WC gives AgTe2Se (I4/mmm) (remark: doubtful: it includes the strain energy of another functional's geometry) an E$_{form}$ of -0.03 eV/atom.
LDA predicts that a (10$\bar{1}$0)-oriented trigonal Au1 Cu1 Sb2 surface (P$\bar{3}$m1) (d$_{slab}$ = 3.7 Å) (remark: doubtful) has a mean density of states in a window of roughly ±0.2 eV centred on E$_{F}$ of 0.232 states/eV per atom.
rev-vdW-DF2 gives SnGeSeTe (P21/m) a volume per atom of 28.1 Å³/atom.
MACE-MPA-0 (machine-learned potential) gives Co4HfZrSi4 (C2/m) a bulk modulus K of 189 GPa.